Calculated properties

HSE06 gives LiTi2N3 in Immm a calculated band gap of 1.00 eV.
Boltzmann equation in PET-MAD, on a structure that the potential relaxed and DFT didn't, with Al's mass set to 103 gives AlBO3 in R-3c (temperature: 300, grain: 20, mass of: Al, mass: 103.0) a share of the lattice thermal conductivity that is tunnelling between modes at 300 K by the Boltzmann equation in a learned potential, with one element's mass changed of 2 %, a share of the heat-carrying phonons' scattering that is by four-phonon collisions at 300 K by the Boltzmann equation in a learned potential, with one element's mass changed of 3 %, a free path beyond which half of the heat is carried at 300 K by the Boltzmann equation in a learned potential, with one element's mass changed of 56.1 nm and a mean lattice thermal conductivity in grains of 20 nm at 300 K by the Boltzmann equation in a learned potential, with one element's mass changed of 7.33 W/(m K).
PBEsol with the coupling to phonons predicts that Na2Ag in I4/mcm has a Sommerfeld coefficient γ of 2.83 mJ/(mol K²).
PBEsol, Reuss's bound at 300 K gives YThSbP in R3m a Reuss bulk modulus at 300 K by PBEsol of 86 GPa.